DD-r²SCAN run on corundum (Al₂O₃), Al-site Ga next to Al-site Si, most favourable atomic arrangement for each defect charge (remark: not checked against measurements) finished: relaxation volume (charge +1, Fermi level at the valence band top) = 0.1 Å³, relaxation volume (charge +1, Fermi level at the conduction band bottom) = 8.2 Å³, slope of the formation energy with tensile biaxial strain in the (001) plane (charge +1, Fermi level at the valence band top) = 79 meV/%, slope of the formation energy with tensile strain under uniaxial stress along [100] (charge +1, Fermi level at the valence band top, minimum over orientations) = 25 meV/%, slope of the formation energy with tensile strain under uniaxial stress along [100] (charge +1, Fermi level at the valence band top, maximum over orientations) = 32 meV/%